DFT results

| Formula | Case | Theory | Remark | Reaction energy (from the separated reactants to the product) [eV] |
|---|---|---|---|---|
| bare β-Si3N4(10-10) | etch step ClF3(g) → ClF2 (on 2 N) + F (on 1 Si), with the surface's N-Si and N-Si parted (ClF3 breaking its Cl-F bond), 1.32 nm² cell | HSE06-D3(BJ)//r2SCAN+rVV10 | not checked against measurements | -5.25 |